Calculated properties

| formula | symmetry | case | method | remark | interaction energy of the pair (negative for attraction) [eV] |
|---|---|---|---|---|---|
| Nb3Mo9S6As2Se16 | P321 | intermediate pair | r2SCAN | doubtful: it includes the strain energy of another functional's geometry | 0.044 |
| Fe8Al7Pt | I4/mmm | closely spaced dopants | PBEsol | doubtful: the cells may differ in a second way, such as a distortion that only some of them made, so their differences needn't come from the stated change | 0.168 |
| Ti8MoSi3C3 | P1 | closely spaced dopants | LDA | doubtful: it includes the strain energy of another functional's geometry | -0.011 |
| Cu5SbAs2Se8 | P1 | closely spaced dopants | PET-OMAD-S (machine-learned potential) | - | -0.843 |
| FeW7B4 | Amm2 | widely separated impurity pair | r²SCAN+rVV10 | doubtful: it includes the strain energy of another functional's geometry | 0.200 |
| Mg2FeCu7In2 | Pm | far pair | PET-OMat-S (machine-learned potential) | - | 0.056 |
| Nb4AgAu11 | Cm | widely separated impurity pair | PET-OMAD-S (machine-learned potential) | - | -0.426 |
| Hg7BiO8 | Cm | widely separated impurity pair | optPBE-vdW | doubtful: it includes the strain energy of another functional's geometry | -0.879 |
| W4Sn2TeS7Se4 | P1 | intermediate pair | SOGGA11 | doubtful: it includes the strain energy of another functional's geometry | 0.196 |
| La5ZrZn6Sn6 | P-31m | intermediate pair | r²SCAN+SOC | doubtful: it includes the strain energy of another functional's geometry | -0.312 |
| Sr3V2AsO7 | Cm | closely spaced dopants | vdW-DF-cx | doubtful: it includes the strain energy of another functional's geometry | -2.129 |
| Hf9Se2S16 | R3m | widely separated impurity pair | rSCAN | doubtful: it includes the strain energy of another functional's geometry | -0.004 |
| Rb2Sr4Bi2O9F | P1 | closely spaced dopants | SevenNet-0 (machine-learned potential) | doubtful: the cells may differ in a second way, such as a distortion that only some of them made, so their differences needn't come from the stated change | -0.793 |
| Pd7SiAl8 | Cmmm | intermediate pair | HSE06 | doubtful: it includes the strain energy of another functional's geometry | 0.612 |
| Zr2ZnPd8Ag | I4mm | intermediate pair | MACE-MPA-0 (machine-learned potential) | doubtful: the result may have an error that comes from the set-up or the analysis | -0.991 |
| Ga2Al5GeSb8 | C2 | intermediate pair | GAM | doubtful: it includes the strain energy of another functional's geometry | -0.005 |